DFT results

PBEsol at r2SCAN's lattice predicts that a substitutional B impurity at the Si site adjacent to Si on the Hf site in tetragonal HfSiO₄ (#141) (charge state -1, Cs symmetry) has a mean bond length d_B–O from the defect B to its 2 nearest O atoms (96-atom host supercell, 1×1×1 k-mesh) of 1.455 angstrom.